KCuPtS3 in Cmcm by DFT (r2SCAN) -> mass density 5.30 g/cm³, decomposition energy (negative if stable) 103 meV/atom, cohesive energy per atom 3.82 eV per atom, total density of states (TDOS) at EF 0.34 per eV per atom
AlCr2VO6 in R3 by DFT (r2SCAN) -> modulus of rigidity 99 GPa, Young's modulus of elasticity 260 GPa
LaCoSn2 in Cmcm, (001) surface by DFT (r2SCAN) -> E_surf 0.89 J/m2
Mg2Zn in I4/mcm by DFT (r2SCAN) -> computed band gap 0.00 eV
tin(II) sulfate in I4_1/amd by hybrid DFT (HSE06) -> computed band gap 5.24 eV
BaSn2Te2 in P-3m1 by hybrid DFT (HSE06) -> computed band gap 0.00 eV
Ti2Ge3Si in C2221 by DFT (r2SCAN) -> r²SCAN adsorption energy of H -0.26 eV, r²SCAN adsorption energy of Cl -1.98 eV
Cd15Zn16GaPTe31 in Cm by HSEsol -> volume per atom 30.4 Å³/atom
Ni13Pd5In6N4 in P4/mmm, (102) surface, no spin by DFT (r2SCAN) -> E_surf 1.47 J/m2
LiAsTeO6 in P4_2nm by DFT (r2SCAN) -> net spin moment 0.00 μB per atom
Li4UO5 in I4/m, (110) surface by r2SCAN+rVV10 (remark: about 0.6 eV less on a face of like energy) -> electron affinity Eea calculated with a semilocal XC functional 3.40 eV, semilocal IP 5.75 eV
GeNb6O16 in P-1 by DFT (r2SCAN) -> net spin moment 0.00 μB per atom
MgZnSi2As4 in I-4 by hybrid DFT (HSE06) -> computed band gap 1.81 eV
SrLaFeMoO6 in P2_1 by DFT (r2SCAN) -> volume per atom 12.4 Å³/atom
Cu3Si2 in R-3m, (10-11)-oriented surface by DFT (r2SCAN) -> E_surf 1.00 J/m2
Hg4Ir4O13 in F-43m by DFT (r2SCAN) -> heat of formation -0.67 eV per atom